First-principles data

When a hydrogen substitutional on oxygen (1-fold site) in tetragonal perovskite lead(II) titanate (1 out of 18) is calculated with r2SCAN meta-GGA (remark: doubtful), the net spin moment of the cell is 0.333 μB and the largest spin moment on one atom is 0.188 μB.